First-principles data

crystal & symmetry & case & functional & result \\
\hline
InSe$_2$ (indium selenide) & C2/m, No. 12 & - & r²SCAN+rVV10 & formation energy -0.51 eV/atom \\
Sr3ZnTa2O9 & P-3m1 & - & r²SCAN+U ΔSCF, scaled to measurement & estimated lowest 4f→5d absorption energy of Ce³⁺ 3.79 eV \\
SrCa(O$_2$)$_2$ & C2, No. 5 & - & a fit to the RPA's screening (on r²SCAN's bands) & screening parameter μ 1.43 Å⁻¹ \\
orthorhombic MgB$_{12}$C$_2$ & - & (100) surface, atoms: as cut & band alignment in G0W0 (on r²SCAN's bands) & G0W0 ionization potential 7.38 eV; electron affinity from one-shot GW 4.21 eV \\